Calculated properties

[HSE06@PBE] Al2 O6 Sr1 Zr1 (R32, rhombohedral), pressurized to 12 GPa: theoretical band gap = 5.63 eV
[PW91+SOC] ZrNi4As2 (P42/mnm), +2% biaxial strain in the (001) plane: theoretical band gap = 0.00 eV
[LAK] O3 Se3 W2 (Cmm2, orthorhombic), pressurized to 4 GPa: theoretical band gap = 0.00 eV
[GW (G0W0@PBE)] h-BN (P63/mmc), -2% biaxial strain in the (0001) plane: theoretical band gap = 5.29 eV [expt.: unstrained BN (hexagonal, P63/mmc): band gap 5.8 eV (298 K)]
[DFT-r2SCAN] TiO (P42/mmc), at 10 GPa: theoretical band gap = 0.00 eV
[mBJ] ordered Sc0.8Al0.2N (Immm, orthorhombic), +4.5% biaxial (001) strain at constant perpendicular cell length: theoretical band gap = 1.21 eV
[DFT-r2SCAN] ordered Ba0.5Sr0.5ZrO3 (Pmm2, orthorhombic), biaxial ε_∥ = -1.5%, (001) plane: theoretical band gap = 3.95 eV
[vdW-DF2] Co1 Ge1 Ni1 Si1 (Pmn21, orthorhombic): theoretical band gap = 0.00 eV
[GW (G0W0@PBE)] SrCa2F6 (P-3m1): theoretical band gap = 10.34 eV
[HSE06@PBE] ordered PbZnS1.5Se0.5 (P3m1, trigonal): theoretical band gap = 1.53 eV
[HSE06@PBE] GeSiO4 (P21/c), +1% uniaxial strain along [001]: theoretical band gap = 4.51 eV
[DFT-PBEsol] TiGeO4 (F-43m): theoretical band gap = 4.34 eV